ωB97M-V//ωB97X-D3(BJ) predicts that the gas-phase dissociative electron attachment e⁻ + Se(SiMe3)Cl → SeCl⁻ + SiMe3 (remark: not checked against measurements) has a thermochemical threshold energy at 0 K of 1.02 eV.
r2SCAN-D4//ωB97X-D3(BJ) predicts that the gas-phase dissociative ionization e⁻ + SiF2(NHtBu) → SiF(NHtBu)⁺ + F + 2 e⁻ (remark: not checked against measurements) has a thermochemical threshold energy at 0 K of 13.16 eV.
B2GP-PLYP-D3(BJ)//ωB97X-D3(BJ) predicts that the gas-phase dissociative electron attachment e⁻ + SiCpF2 → SiF2 + Cp⁻ (remark: not checked against measurements) has a thermochemical threshold energy at 0 K of -0.74 eV.
CCSD(T)//ωB97X-D3(BJ) predicts that dissociative attachment (e + PtI → Pt⁻ + I, gas phase) (remark: not checked against measurements; includes a large, rough spin-orbit shift) has a thermochemical threshold energy at 0 K of 0.37 eV.
ωB97M-V//ωB97X-D3(BJ) predicts that the gas-phase ion-pair formation e⁻ + WO2(OiPr)2 → WO(OiPr)2⁺ + O⁻ + e⁻ (remark: not checked against measurements) has a thermochemical threshold energy at 0 K of 12.36 eV.
B2GP-PLYP-D3(BJ)//ωB97X-D3(BJ) predicts that the gas-phase dissociative ionization e⁻ + MoF6 → MoF5 + F⁺ + 2 e⁻ (remark: not checked against measurements) has a thermochemical threshold energy at 0 K of 21.13 eV.
PBE0-D3(BJ)//ωB97X-D3(BJ) gives the gas-phase EI fragmentation SiH(OSiH$_3$) + e⁻ → [Si(OSiH$_3$)]⁺ + H + 2e⁻ (remark: not checked against measurements) a thermochemical threshold energy at 0 K of 9.35 eV.
PBE0-D3(BJ)//ωB97X-D3(BJ) gives the reaction SnCl$_3$(OSiH$_3$)(g) + e⁻ → SnCl$_3$⁺(g) + SiH$_3$O(g) + 2e⁻ (remark: not checked against measurements) a thermochemical threshold energy at 0 K of 12.29 eV.
B2GP-PLYP-D3(BJ)//ωB97X-D3(BJ) gives the gas-phase ion-pair formation e⁻ + AlMe2(OAc) → AlMe2⁺ + OAc⁻ + e⁻ (remark: not checked against measurements) a thermochemical threshold energy at 0 K of 8.91 eV.
B2GP-PLYP-D3(BJ)//ωB97X-D3(BJ) gives the process e⁻ + Y(SiH$_3$)$_3$ → Y(SiH$_3$)$_2$⁻ + SiH$_3$ (DEA, gas phase) (remark: not checked against measurements) a thermochemical threshold energy at 0 K of 0.89 eV.
B2GP-PLYP-D3(BJ)//ωB97X-D3(BJ) predicts that the gas-phase dissociative electron attachment e⁻ + GaF2(NH2) → GaF(NH2)⁻ + F (remark: not checked against measurements) has a thermochemical threshold energy at 0 K of 3.39 eV.
B2GP-PLYP-D3(BJ)//ωB97X-D3(BJ) predicts that the WS⁻ + F dissociation channel of electron attachment to an isolated WSF molecule (remark: not checked against measurements; includes a large, rough spin-orbit shift; a ground state's spin is unsure; spin-contaminated) has a thermochemical threshold energy at 0 K of 4.56 eV.
r2SCAN-D4//ωB97X-D3(BJ) predicts that the gas-phase dissociative ionization e⁻ + SnH2Et → SnHEt + H⁺ + 2 e⁻ (remark: not checked against measurements) has a thermochemical threshold energy at 0 K of 15.74 eV.
B2GP-PLYP-D3(BJ)//ωB97X-D3(BJ) gives the gas-phase dissociative ionization e⁻ + IrCp(CO)(PH3) → Ir(CO)(PH3) + Cp⁺ + 2 e⁻ (remark: not checked against measurements) a thermochemical threshold energy at 0 K of 12.36 eV.
CCSD(T)//ωB97X-D3(BJ) gives electron-impact ion-pair formation from gas-phase TaO(OH)$_3$ yielding TaO(OH)$_2$⁺ and OH⁻ (remark: not checked against measurements) a thermochemical threshold energy at 0 K of 11.48 eV.
CCSD(T)//ωB97X-D3(BJ) gives the loss of Cl⁻ from MoCl(NH$_2$) on gas-phase electron attachment to leave neutral Mo(NH$_2$) (remark: not checked against measurements; a structure keeps a stray imaginary mode) a thermochemical threshold energy at 0 K of 0.95 eV.
B2GP-PLYP-D3(BJ)//ωB97X-D3(BJ) gives the gas-phase dissociative electron attachment e⁻ + Zr(OMe)4(OH2) → Zr(OMe)3(OH2) + OCH3⁻ (remark: not checked against measurements) a thermochemical threshold energy at 0 K of 3.44 eV.
r2SCAN-D4//ωB97X-D3(BJ) gives the gas-phase EI fragmentation pathway SBr$_2$ + e⁻ → SBr + Br⁺ + 2e⁻ (remark: not checked against measurements) a thermochemical threshold energy at 0 K of 13.91 eV.
B2GP-PLYP-D3(BJ)//ωB97X-D3(BJ) gives the gas-phase dissociative electron attachment e⁻ + Sr(allyl)2 → Sr(allyl)⁻ + allyl (remark: not checked against measurements) a thermochemical threshold energy at 0 K of 1.63 eV.
r2SCAN-D4//ωB97X-D3(BJ) gives the O⁻ + SiHBr⁺ ion-pair channel of gas-phase Si(O)HBr under electron impact (remark: not checked against measurements) a thermochemical threshold energy at 0 K of 13.45 eV.
PBE0-D3(BJ)//ωB97X-D3(BJ) predicts that the gas-phase dissociative ionization e⁻ + Cu(thd) → Cu⁺ + thd + 2 e⁻ (thd: 2,2,6,6-tetramethyl-3,5-heptanedionato) (remark: not checked against measurements) has a thermochemical threshold energy at 0 K of 11.27 eV.
PBE0-D3(BJ)//ωB97X-D3(BJ) gives the gas-phase dissociative ionization e⁻ + Hf(NMe2)3(NEtMe) → Hf(NMe2)3 + NEtMe⁺ (rearranged) + 2 e⁻ (remark: not checked against measurements) a thermochemical threshold energy at 0 K of 9.23 eV.
ωB97M-V//ωB97X-D3(BJ) predicts that the GeHFCl⁻ + H dissociation channel of electron attachment to an isolated GeH$_2$FCl molecule (remark: not checked against measurements) has a thermochemical threshold energy at 0 K of 0.56 eV.
ωB97M-V//ωB97X-D3(BJ) gives the gas-phase EI fragmentation AsOCl$_2$ + e⁻ → [AsCl$_2$]⁺ + O + 2e⁻ (remark: not checked against measurements) a thermochemical threshold energy at 0 K of 11.80 eV.
PBE0-D3(BJ)//ωB97X-D3(BJ) gives the gas-phase ion-pair formation e⁻ + HfPh(OMe)3 → HfPh(OMe)2⁺ (rearranged) + OCH3⁻ + e⁻ (remark: not checked against measurements) a thermochemical threshold energy at 0 K of 9.39 eV.
B2GP-PLYP-D3(BJ)//ωB97X-D3(BJ) predicts that the gas-phase ion-pair formation e⁻ + RhCp(CO)(PMe3) → RhCp(CO)⁻ + PMe3⁺ + e⁻ (remark: not checked against measurements) has a thermochemical threshold energy at 0 K of 8.94 eV.
r2SCAN-D4//ωB97X-D3(BJ) gives the gas-phase ion-pair formation e⁻ + Zn(tBu) → Zn⁺ + tBu⁻ + e⁻ (remark: not checked against measurements) a thermochemical threshold energy at 0 K of 9.93 eV.
r2SCAN-D4//ωB97X-D3(BJ) predicts that the gas-phase dissociative ionization e⁻ + BH2(SMe) → BH(SMe) + H⁺ + 2 e⁻ (remark: not checked against measurements) has a thermochemical threshold energy at 0 K of 17.78 eV.
ωB97M-V//ωB97X-D3(BJ) gives the gas-phase dissociative electron attachment e⁻ + SnH(NMe2) → SnH⁻ + NMe2 (remark: not checked against measurements) a thermochemical threshold energy at 0 K of 1.56 eV.
r2SCAN-D4//ωB97X-D3(BJ) predicts that the electron-induced heterolytic cleavage MoH$_4$ → MoH$_3$⁺ + H⁻ with isomerization of the cation in the gas phase (remark: not checked against measurements) has a thermochemical threshold energy at 0 K of 9.54 eV.
CCSD(T)//ωB97X-D3(BJ) predicts that the gas-phase dissociative ionization e⁻ + GaMe(iBu) → GaMe⁺ + iBu + 2 e⁻ (remark: not checked against measurements) has a thermochemical threshold energy at 0 K of 9.16 eV.
PBE0-D3(BJ)//ωB97X-D3(BJ) gives the gas-phase reaction e + Ag(O$_2$CH) → Ag⁺ + O$_2$CH + 2e (remark: not checked against measurements) a thermochemical threshold energy at 0 K of 10.51 eV.